DFT results

[r2SCAN] AgNbO4 (P-1): bulk modulus = 110 GPa
[r2SCAN] scandium(III) sulfide (P-1): bulk modulus = 71 GPa
[r2SCAN+rVV10] Li3Ba4CuP4 (P63/mmc): bulk modulus = 48 GPa
[r2SCAN+U] CuTa16Mo7O48 (P1): bulk modulus = 173 GPa
[PBEsol] Zr24AsO47 (P1): bulk modulus = 177 GPa
[r2SCAN+rVV10] RbScW2O8 (P2/c): bulk modulus = 87 GPa
[PBEsol] ScTi2O4 (Cmmm): bulk modulus = 178 GPa
[r2SCAN+rVV10] NaLi2Mg6Ga3Te12 (I-42m): bulk modulus = 34 GPa
[r2SCAN+rVV10] KSnCl3 (Pnma): bulk modulus = 23 GPa
[r2SCAN] Ga7MoSi8O28 (P1): bulk modulus = 117 GPa
[r2SCAN] Zr5TiN4 (Cm): bulk modulus = 189 GPa
[r2SCAN] GdMg11AlSi11O36 (Pm): bulk modulus = 218 GPa
[r2SCAN+U] FeTi2O5 (Cmcm): bulk modulus = 185 GPa
[r2SCAN+rVV10] Zr3Ti2ZnSb3 (P63/mcm): bulk modulus = 126 GPa
[r2SCAN] LiCdInI3Br (Pnma): bulk modulus = 12 GPa
[r2SCAN] Dy2CuGa2O7 (Pnnm): bulk modulus = 142 GPa
[r2SCAN] YZn8Co15S32 (R-3m): bulk modulus = 111 GPa
[r2SCAN+rVV10] CdBe4Te5 (I-4): bulk modulus = 56 GPa
[r2SCAN] Zr2Ni2Sn (P42/mnm): bulk modulus = 145 GPa
[r2SCAN+rVV10] Cs3MgCl5 (I4/mcm): bulk modulus = 16 GPa
[r2SCAN] Ta2Te3 (R-3m): bulk modulus = 30 GPa
[r2SCAN] AlZr3GeSiSe3 (Pm): bulk modulus = 111 GPa
[r2SCAN] ScZr2Ge3 (Cmcm): bulk modulus = 118 GPa
[PBEsol] Re2B3 (P-3m1): bulk modulus = 361 GPa